{"compound": "Pt(111) on YAlO3(001) (orthorhombic perovskite structure)", "method": "r2SCAN+rVV10", "remark": "this method failed a lab check: a work of adhesion's change between two substrates", "work of separation [J m⁻²]": 1.54, "W_adh (upper limit 2 × metal surface energy) [J m⁻²]": 1.54, "angle of contact [deg]": 105}